DFT results

Within HSE, monoclinic C11H10Cl2N2 (Cc) is found to have a calculated band gap of 3.75 eV. monoclinic SbP2 (C2/m) was studied in r2SCAN+rVV10, where its unscreened plasma energy of free electrons equals 2.29 eV, its least unscreened plasma energy over polarisations equals 1.51 eV, its lowest plasmon equals 17.33 eV, its sunlight absorbed by an opaque piece equals 53 %, its daylight through a 10 nm film equals 31 % and its width of hyperbolic range equals 0.00 eV. Within r²SCAN, cubic FeCo3 (Fm-3m) is found to have a volume of 11.2 Å³/atom. Within HSE, trigonal PbRhTeO6 (P-31c) is found to have a calculated band gap of 1.33 eV. Within r²SCAN, orthorhombic CaYCuS3 (Pnma) is found to have an electron mass (along b) of 0.40 m_e, an electron mass (along a) of 1.1 m_e and an electron mass (along c) of 1.2 m_e. orthorhombic Rb2LiCoO4 (Fddd) was studied in r2SCAN+U, where its magnetic moment equals 0.00 μB/atom. Within r²SCAN, SrMg2PtGe (I4mm) is found to have a reflectance (450 nm) of 55 %, a reflectance (550 nm) of 53 %, a reflectance (633 nm) of 53 % and a reflectance (650 nm) of 53 %. Within r²SCAN, orthorhombic Nb13Au3 (Amm2) is found to have a states at the Fermi level of 0.74 per eV per atom. tetragonal Ti5SnSi2 (I4/mcm) was studied in r²SCAN, where its bulk modulus equals 125 GPa. Within r2SCAN+rVV10, FrAgPS3 (C2/m) is found to have a calculated least direct gap of 2.36 eV, a calculated band gap with spin-orbit coupling of 2.35 eV and a calculated least direct gap with spin-orbit coupling of 2.35 eV. monoclinic LaCrAl11 (C2/m) was studied in r²SCAN, where its electrons per atom (filled shells, La 5d) equals 2.4, its band centre from the Fermi level (filled shells, La 5d) equals -2.67 eV, its electrons per atom (filled shells, La 4f) equals 0.2, its band centre from the Fermi level (filled shells, La 4f) equals -1.33 eV, its electrons per atom (filled shells, Cr 3d) equals 5.4 and its band centre from the Fermi level (filled shells, Cr 3d) equals -1.99 eV. orthorhombic RbPdRhF6 (Imma) was studied in r2SCAN shifted to the HSE06 gap, where its onset of direct absorption at 1 per μm equals 3.24 eV, its calculated onset above band gap equals 0.11 eV, its onset of direct absorption at 10 per μm equals 3.78 eV, its direct absorption at 589 nm equals 0.00 per μm and its efficiency of an ideal solar cell 0.5 μm thick by direct absorption equals 2.4 %. orthorhombic Pt6Cu5Sn (Immm) was studied in r²SCAN, where its states at the Fermi level per eV per atom of its element (Pt 5d) equals 0.37, its states at the Fermi level per eV per atom of its element (Cu 3d) equals 0.22, its states at the Fermi level per eV per atom of its element (Sn 5s) equals 0.095 and its states at the Fermi level per eV per atom of its element (Sn 5p) equals 0.25. Within r²SCAN, Ca2Pt7 (R-3m) is found to have a states at the Fermi level per eV per atom of its element (Ca 3d) of 0.092 and a states at the Fermi level per eV per atom of its element (Pt 5d) of 0.45. CsLi2P (Pmmn) was studied in r2SCAN+rVV10, where its volume equals 24.6 Å³/atom. Within r2SCAN+rVV10 shifted to the HSE06 gap, monoclinic MgUCl6 (C2/m) is found to have a refractive index at 589 nm (along b) of 1.75, a refractive index at 589 nm (at 4° from c) of 1.81 and a refractive index at 589 nm (nearly perpendicular to the bc plane) of 1.83.